Crystal & Symmetry & System & Theory & Result \\
\hline
Y2FeAlO6 & P4/mmm & at 12 GPa & PBE+U & electronic DOS in a window of about ±0.2 eV centered on the Fermi energy 0.043 states/eV per atom; spin polarisation in the vicinity of the Fermi level -8.09 %; maximum local spin moment 4.244 Bohr magnetons \\
In2TeS & Ama2 & - & DFT (PBEsol) & computed VBM–CBM gap 0.00 eV \\
AgAu2 & Immm & -4.5% biaxial strain in the (001) plane & DFT (PBEsol) & computed VBM–CBM gap 0.00 eV \\
cubic Cr₄MgO₈ & F4̄3m & biaxially strained by -1% in the (001) plane & PET-OMat-S (machine-learned potential) & E_strain 0.946 meV/atom; half-trace of the in-plane stress tensor (compression negative) -1.373 GPa \\